DFT results

[HSEsol] NiTa2O6 in P42/mnm: optical permittivity ε_opt = 4.85
[revPBE] ilmenite-type nickel(II) titanate: optical permittivity ε_opt = 7.91